1. CsTh6Al7Sn2Si9 [P-6m2]: r²SCAN bulk modulus 74 GPa
2. Ca16Ti15TeO48 [P-1], no spin: r²SCANh density 4.17 g/cm³
3. WSn₂Cs₂N₄ [R3̄]: r²SCAN+rVV10 formation energy -0.36 eV per atom
4. Ta₃Zn₄Sr₈SbO₂₀F₄ [P1], (110) face: r²SCAN+rVV10 surface energy 1.24 J/m²
5. MoB₂O₆ [P2₁]: r²SCAN+rVV10 calculated least direct gap 3.69 eV
6. CuPN₂ [I4̄2d]: DD-r²SCANH with spin-orbit coupling calculated band gap 3.60 eV
7. MnLuB₂ [Pnma]: r²SCAN largest atomic moment 2.70 μB, magnetisation 0.00 T, size of the spin polarisation at Fermi level 0.00 %, lead of parallel spins over the best other order -25 meV per magnetic atom
8. VF4 [Pmna]: r²SCAN+U+rVV10 net magnetic moment 0.00 μB per atom